DFT results

r2SCAN meta-GGA run on barium nickel ruthenium germanide BaNiRuGe2 (I-4m2, #119) finished: lattice constant a = 4.053 Å, cell length c = 12.67 Å, density = 7.057 g/cc, mean nearest-neighbor separation = 2.598 Å, shortest interatomic distance = 2.387 Å